DFT results

Mg5CdO6 (space group C2/m) / DFT-PBE / calculated band gap 2.82 eV
akimotoite (MgSiO3) (space group #148), (0001) slab, 4.6 Å thick film / TPSS / electron affinity 1.05 eV
Bi5SbSe3Te3 (space group #156) / GFN1-xTB (tight binding) / shear modulus (Hill average) 14.07 GPa / Young's modulus (Hill average) 39.35 GPa / elastic constant C11 85.37 GPa / elastic constant C12 54.44 GPa / elastic constant C13 56.12 GPa / elastic constant C33 77.88 GPa
Ti3Cu2Al (space group #59), (010) slab, 12.5 Å thick film / DFT (LDA) / density of states within about 0.2 eV of the Fermi level 0.873 states/eV per atom
ZrSnSSe3 (space group #8), two-dimensional structure, 1-layer-thick film / HSE06@PBE / calculated band gap 1.60 eV
HfTaNbC3 (space group #107) / r²SCAN+D3(BJ)-ATM / volume 11.5 Å³ per atom
VWSi4 (space group #65), (010) slab, 7.8 Å thick film / DFT-r2SCAN (remark: doubtful: it includes the strain energy of another functional's geometry) / surface energy 2.41 J/m²
Au2AgSn (space group #63), (001) slab, 4.9 Å thick film / DFT-r2SCAN (remark: doubtful: it includes the strain energy of another functional's geometry) / surface energy 0.56 J/m²